Computed values

* Ag3Ru2Sb(SO4)6 (P1): r2SCAN+U ρ 4.28 g/cm^3, energy relative to the most stable decomposition products -21 meV/atom
* Pd₈CuAg₅Hg₂ (001) (#12): RPBE energy of adsorption of OOH (GGA-RPBE) 4.15 eV
* YSb₃Se₆ (#11): HSE06 computed direct gap Eg^dir 1.06 eV, computed band gap with SOC 0.94 eV
* SrTiO₃ (strontium titanate) (#46): r2SCAN formation enthalpy -3.45 eV per atom [measured: SrTiO3 (Pm-3m): formation enthalpy = -1672.4 kJ/mol (298 K)]
* Zr₆GeN₂Te (#59): r2SCAN bulk modulus 154 GPa
* Bi₃SbTe₆ (#11): r2SCAN+rVV10 formation enthalpy -0.19 eV per atom
* RbIr₄In₆ (#187): r2SCAN+rVV10 G 36 GPa, elastic modulus 98 GPa
* SiSe2 (P21/c): HSE06+D3 total magnetic moment per atom 0.00 μ_B/atom
* CsRuIrAs2 (I-4m2), (001) surface, slab: large: BEEF-vdW, on RPBE's structures CO adsorption energy (BEEF-vdW) -0.26 eV
* VRh₄Cu₃ (100) (#12): r2SCAN surface energy 1.96 J m-2
* Mn₄NiSb₄ (#87): r2SCAN maximum atomic magnetic moment μ_max 3.77 μ_B, net magnetization 0.00 T, absolute spin polarisation at the Fermi level 0.00 %, E(lowest non-FM order) − E(FM) -48 meV per magnetic atom
* 2H-NbS2 (P63/mmc): r2SCAN mean atomic volume 20.5 Å3/atom